Simulation summary

Calculations on Sr2InNbO6 (Fm-3m) with r2SCAN yield a formation energy of -2.9 eV per atom.